Calculated properties

When a surface W atom (bonded to 10 W, and to B and Cl of the adsorbate; level with the adsorbate-free surface's top heavy atom; one of 2 alike) beside the adsorbed product of the step BCl3 → BCl2* + Cl* on clean W(110) (θ = 0.88 nm⁻²) is calculated with r²SCAN on r²SCAN+rVV10 geometries (remark: the product may have lower forms), the net Bader charge of the tungsten atom in the ground state is 0.20 e and the Q$_{Bader}$ of W (final state, incl. core-hole charge) is -0.38 e.